First-principles data

- tetragonal cesium gallium aluminum telluride (Cs2GaAlTe4) (space group I-42m): r²SCAN+rVV10 formation energy -0.9 eV per atom
- monoclinic CuZnSc2GaO6 (space group P2/m): hybrid DFT (HSE06) calculated least direct gap 3.13 eV
- Hf10Ga3C6 (space group Pm), compare: mixture: BEEF-vdW formation energy in BEEF-vdW -0.684 eV per atom, spread of the formation energy over BEEF-vdW's ensemble 0.155 eV per atom, spread of the energy above the mixture of its competing phases 15 meV per atom, share of the ensemble in which it lies below the mixture of its competing phases 0.00 %
- Li2VF6 (space group P2/m): DFT (r2SCAN) (remark: the magnetic order is undecided) largest atomic moment 0.78 μB, magnetisation 0.12 T, lead of parallel spins over the best other order 0.0 meV per magnetic atom
- tetragonal intermetallic CsSc3Ru2Sn (space group I4/mmm): DFT (r2SCAN) density 4.68 g/cm³, energy above competing phases 50 meV/atom, cohesive energy 4.60 eV/atom, states at Fermi level 0.61 per eV per atom
- CuGaGe2P4 (space group I-4): hybrid DFT (HSE06) calculated least direct gap 1.63 eV, calculated band gap with spin-orbit coupling 1.37 eV
- HgAl4 (space group P-3): DFT (r2SCAN) formation energy 0.1 eV per atom
- Zr3PS4 (space group R-3m): DFT (r2SCAN) shear modulus 23 GPa, Young's modulus 56 GPa
- trigonal potassium sodium barium oxide (K2Na4Ba3O6) (space group P-3m1): r²SCAN+rVV10 net magnetic moment 0.0 μB per atom
- hexagonal cesium yttrium copper selenide (Cs5Y6CuSe12) (space group P-62m): r²SCAN+rVV10 elongation of the equilibrium shape 1, flatness of the equilibrium shape 1.21, share of the equilibrium shape on its main form of face 33 %, mean surface energy of the equilibrium shape 0.55 J/m², formation energy of a 5 nm particle -1.771 eV per atom, sphericity of the equilibrium shape 0.91
- trigonal intermetallic Ni2Pt7 (space group P-31m), (0001) facet: RPBE surface energy 1.0 J/m²
- Tl2Mg15Be15S32 (space group P-4): r²SCANh calculated band gap 1.2 eV